Q: What does r²SCAN+rVV10 give for CuBeGaSe3 (Cc)?
A: The volume is 19.9 Å³/atom.

Task: estimate the r2SCAN meta-GGA result for a (111)-oriented cubic CdF2 surface.
Answer: ionization energy 8.60 eV
Measurements on CdF2 (Fm-3m) find an ionisation energy of 11.7 eV (photoemission threshold, UPS).

Task: estimate the r²SCAN+rVV10 result for CaI4 (P-1).
Answer: density 4.57 g/cm³ and cohesive energy 2.66 eV/atom

Task: estimate the r2SCAN meta-GGA result for NaSrVO4 (Cmcm).
Answer: formation energy -2.81 eV/atom

Q: What does r2SCAN meta-GGA give for Ca5Re2N6 (C2/c)?
A: The formation energy is -0.91 eV/atom.

Task: estimate the r2SCAN meta-GGA result for ordered Sr0.75Ca0.25SiO3 (C2).
Answer: formation energy -3.18 eV/atom

Q: What does r2SCAN meta-GGA give for alpha-Th (spin-paired calculation)?
A: The formation energy is 0.00 eV/atom.

Task: estimate the r²SCAN+rVV10 result for SiI2Br (C2/m).
Answer: net magnetic moment 0.00 μB/atom

Q: What does HSE06 hybrid DFT give for Ag2CdSiO4 (I-4)?
A: The volume is 13.5 Å³/atom.

Q: What does r2SCAN meta-GGA give for a (100)-oriented ZnSc2O4 surface (Fd-3m) (remark: may be polar)?
A: The surface energy is 1.73 J/m2.

Q: What does r2SCAN meta-GGA give for Ba2CrO5 (C2/m)?
A: The formation energy is -2.63 eV/atom.

Task: estimate the r2SCAN meta-GGA result for Sc6SiS5 (C2/m).
Answer: shear modulus 62 GPa and Young's modulus 153 GPa

Q: What does r²SCAN+U give for KFeTi3O8 (Cm)?
A: The formation energy is -2.87 eV/atom.

Task: estimate the HSE06 hybrid DFT result for Li4CdO3 (R-3m).
Answer: calculated band gap 4.13 eV

Task: estimate the r²SCAN+rVV10 result for FeC6N2H6S2Cl2 (C2/c).
Answer: bulk modulus 19 GPa

Q: What does r2SCAN meta-GGA give for a (110)-oriented MnFe2B4 surface (Immm)?
A: The surface energy is 2.05 J/m2.

Task: estimate the r²SCANh result for Ni5O6 (C2/m).
Answer: formation energy -1.32 eV/atom

Task: estimate the r2SCAN meta-GGA result for FeB-type TiSi (Pnma) (wavelength: 633, thickness: 10).
Answer: yellowness b* 4, chroma C* 4, share of sunlight that a flat surface absorbs 45 %, transmittance of daylight through a film 10 nm thick 27 %, width of the hyperbolic range of photon energy 0.00 eV and contrast of the reflectance between polarisations at 633 nm 1 points

Q: What does r2SCAN meta-GGA give for the (110) surface of CaCuBi (F-43m)?
A: The surface energy is 0.76 J/m2.

Task: estimate the r²SCAN+rVV10 result for LiGdCl4 (I4_1/a).
Answer: bulk modulus 44 GPa

Q: What does r²SCAN+rVV10 give for ordered MgTe0.25Se0.75 (Pmn2_1)?
A: The volume is 27.7 Å³/atom.

Task: estimate the r²SCAN+rVV10 result for a (201)-oriented ordered CdSnAs1.5P0.5 surface (C2).
Answer: surface energy 0.75 J/m2

Task: estimate the r2SCAN meta-GGA result for In3CrO6 (R-3).
Answer: gain of a spin spiral over the lowest collinear order 0.0 meV per magnetic atom, share of a twist's cost that competing couplings take away 0.00 %, angle from collinear of the spiral's nearest spins that turn 0.00 ° and twist of the spin spiral 0 ° per nm

Task: estimate the r2SCAN meta-GGA result for Ca2LaTaO6 (Pc).
Answer: density 6.04 g/cm³, energy above competing phases -9 meV/atom and cohesive energy 6.76 eV/atom

Q: What does HSE06 hybrid DFT give for ordered In1.5Ga0.5O3 (R-3)?
A: The calculated least direct gap is 3.12 eV, the density is 6.97 g/cm³ and the energy above competing phases is 26 meV/atom.

Q: What does the RPA on a reaction (on r²SCAN's orbitals) give for Zr2Si (I4/mcm)?
A: The energy given off on taking up H2 by the RPA is 1.52 eV per molecule.

Task: estimate the r2SCAN meta-GGA result for the (101) surface of YPtCu (Pnma).
Answer: surface energy 1.31 J/m2

Task: estimate the G0W0 with the Bethe-Salpeter equation (from r²SCAN) result for HfTiO4 (P21212).
Answer: calculated optical gap by G0W0 and the Bethe-Salpeter equation 3.91 eV, energy of the lowest direct exciton by G0W0 and the Bethe-Salpeter equation 3.91 eV and calculated binding energy of the exciton that the optical gap counts 0.62 eV
Experiment gives HfTiO4 (orthorhombic, Pbcn) an optical gap of 3.42 eV (film, annealed, indirect allowed transition, XPS Hf:Ti 0.38:0.62, optical absorption).

Task: estimate the r²SCAN+U result for Na2VO3 (Pnma).
Answer: formation energy -2.28 eV/atom

Q: What does r2SCAN meta-GGA give for HfTiSb (Pnma)?
A: The largest atomic moment is 0.56 μB, the magnetisation is 0.00 T, the size of the spin polarisation at Fermi level is 0.00 % and the lead of parallel spins over the best other order is -6 meV per magnetic atom.

Q: What does r2SCAN meta-GGA give for rock-salt LaO (Fm-3m)?
A: The capacity for Li down to 0.05 V is 0 mAh/g.

Task: estimate the HSE06 hybrid DFT result for Cs3AsS4 (I-43m).
Answer: calculated least direct gap 3.49 eV